crystal; system; functional; remark; thermochemical threshold energy at 0 K [eV]
gas-phase dissociative electron attachment e⁻ + Ru(allyl)(cod) → Ru(cod)⁻ + allyl; cod: 1,5-cyclooctadiene; PBE0-D3(BJ)//ωB97X-D3(BJ); not checked against measurements; 2.59